Pt1 V5 (space group No. 65) | HISS | electronic density of states near the Fermi level (within about 0.2 eV) 0.486 states/eV per atom
rutile vanadium dioxide (space group No. 136) | LDA | electronic density of states near the Fermi level (within about 0.2 eV) 0.661 states/eV per atom | spin polarization P close to the Fermi level 51.40 % | largest atomic spin magnetic moment 0.793 Bohr magnetons
Ge3 Ti2 Zn1 (space group No. 38), biaxial ε<sub>∥</sub> = -2%, (100) plane | HSE06 | electronic density of states near the Fermi level (within about 0.2 eV) 0.355 states/eV per atom | strain energy E<sub>s</sub> 9.263 meV per atom | mean in-plane stress σ<sub>∥</sub> (positive = tensile) -4.927 GPa
C1 N2 Si1 Ti4 (space group No. 25), keeping the Mo<sub>4</sub>SiCN<sub>2</sub> lattice | HSE06 | electronic density of states near the Fermi level (within about 0.2 eV) 0.353 states/eV per atom
Ag1 In1 Sr1 (space group No. 44) | HSE06 | electronic density of states near the Fermi level (within about 0.2 eV) 0.440 states/eV per atom
Hf3B4 (space group Immm) | PBEsol | electronic density of states near the Fermi level (within about 0.2 eV) 0.388 states/eV per atom
Ca1 Pt2 Zn3 (space group No. 191) | r2SCAN+D3(BJ) | electronic density of states near the Fermi level (within about 0.2 eV) 0.302 states/eV per atom
Au4 Li1 (space group No. 139) | r2SCAN | electronic density of states near the Fermi level (within about 0.2 eV) 0.271 states/eV per atom | unscreened plasma energy averaged over polarisation directions 8.061 eV | unscreened plasma energy in the basal plane 8.926 eV | unscreened plasma frequency along c 5.964 eV | orientationally averaged ρλ figure of merit 10.02 10⁻¹⁶ Ω m² | in-plane ρλ product 8.459 10⁻¹⁶ Ω m²
Hf1 Mo1 Ni1 Si2 (space group No. 119), keeping the HfCoNiSi<sub>2</sub> lattice | r2SCAN+SOC | electronic density of states near the Fermi level (within about 0.2 eV) 0.650 states/eV per atom
Ga4 Pt1 Zn3 (space group No. 123) | PBEsol | electronic density of states near the Fermi level (within about 0.2 eV) 0.375 states/eV per atom
Cr1 Nb3 V2 (space group No. 65), (001) biaxial strain, ε<sub>∥</sub> = +3.6%, ε<sub>⊥</sub> = 0 | vdW-DF3-opt2 | electronic density of states near the Fermi level (within about 0.2 eV) 1.554 states/eV per atom
BaTi2N3 (space group Immm) | HSE06 | electronic density of states near the Fermi level (within about 0.2 eV) 0.288 states/eV per atom | G<sub>VRH</sub> 93.45 GPa | E<sub>VRH</sub> 239.0 GPa | Poisson's ratio ν<sub>H</sub> in the Hill approximation 0.279 | longitudinal sound speed in the polycrystalline material 7.249 km s⁻¹ | polycrystalline transverse sound velocity 4.016 km s⁻¹